{"compound": "ZnTe (F-43m) with Li on 1.56% of the Zn sites (2.8×10²⁰ cm⁻³)", "system": "periodic array of neutral dopants, at the undoped r2SCAN+rVV10 lattice, no spin-orbit coupling", "method": "LAK on r2SCAN geometries", "remark": "the same calculation in HSE06 missed its lab check", "increase in the optical absorption threshold energy [eV]": 0.189, "free-hole optical mass m_opt [m0]": 0.532, "Drude plasma frequency [eV]": 0.849}
{"compound": "ZnSe (space group F-43m) doped with 3.4×10²⁰ cm⁻³ N occupying 1.56% of the Se sublattice", "system": "periodically repeated neutral dopants, lattice constants fixed at the undoped r2SCAN values, no SOC", "method": "TASK on r2SCAN geometries", "remark": "the same calculation in HSE06 missed its lab check", "increase in the optical absorption threshold energy [eV]": 0.065, "free-hole optical mass m_opt [m0]": 0.711, "Drude plasma frequency [eV]": 0.816}
{"compound": "CdTe (space group F-43m) doped with 4.5×10²⁰ cm⁻³ Al occupying 3.12% of the Cd sublattice", "system": "periodic doping, neutral charge state, lattice vectors held at pristine r2SCAN+rVV10 values, SOC off", "method": "LAK on r2SCAN geometries", "remark": "the same calculation in HSE06 missed its lab check", "increase in the optical gap ΔEg,opt (undoped host, rigid bands, equal electron density) [eV]": 1.079, "optical effective mass for the same electron doping modeled by a rigid Fermi-level shift in the undoped host [m0]": 0.356, "unscreened Drude plasma frequency of the pure host with equivalent rigid-band electron doping [eV]": 1.32}
{"compound": "I-doped In2O3 (Ia-3, 9.5×10²⁰ cm⁻³, 2.08% of O sites substituted)", "system": "periodically repeated neutral dopants, lattice constants fixed at the undoped r2SCAN values, no SOC", "method": "TASK on r2SCAN geometries", "remark": "the same calculation in HSE06 missed its lab check", "increase in the optical gap ΔEg,opt (undoped host, rigid bands, equal electron density) [eV]": 1.128, "optical effective mass for the same electron doping modeled by a rigid Fermi-level shift in the undoped host [m0]": 0.397, "unscreened Drude plasma frequency of the pure host with equivalent rigid-band electron doping [eV]": 1.82}
{"compound": "ZnO (space group P6_3mc) doped with 8.8×10²⁰ cm⁻³ of Ge replacing 2.08% of the Zn atoms", "system": "neutral impurities periodically arranged on sites of 3m symmetry, undoped crystal's r2SCAN cell dimensions, no spin-orbit interaction", "method": "LAK on r2SCAN geometries", "remark": "the same calculation in HSE06 missed its lab check", "increase in the optical gap ΔEg,opt (undoped host, rigid bands, equal electron density) [eV]": 1.615, "optical effective mass for the same electron doping modeled by a rigid Fermi-level shift in the undoped host [m0]": 0.520, "unscreened Drude plasma frequency of the pure host with equivalent rigid-band electron doping [eV]": 2.16}
{"compound": "InGaZnO4 (R3m) with Te on 11.1% of the In sites (1.4×10²¹ cm⁻³)", "system": "crystal with Ga and Zn in separate layers, periodic array of neutral dopants, at the undoped r2SCAN lattice, site symmetry m, no spin-orbit coupling", "method": "TASK on r2SCAN geometries", "remark": "the same calculation in HSE06 missed its lab check; another form is close in energy, and other methods may prefer it", "increase in the optical gap ΔEg,opt (undoped host, rigid bands, equal electron density) [eV]": 1.265, "optical effective mass for the same electron doping modeled by a rigid Fermi-level shift in the undoped host [m0]": 0.476, "unscreened Drude plasma frequency of the pure host with equivalent rigid-band electron doping [eV]": 1.99}
{"compound": "Ge-doped GaSb (F-43m, 6.25% of Sb sites substituted, 1.1×10²¹ cm⁻³)", "system": "periodic doping, neutral charge state, lattice vectors held at pristine r2SCAN+rVV10 values, SOC off", "method": "TASK on r2SCAN geometries", "remark": "the same calculation in HSE06 missed its lab check", "increase in the optical absorption threshold energy [eV]": 0.667, "free-hole optical mass m_opt [m0]": 0.335, "Drude plasma frequency [eV]": 2.13}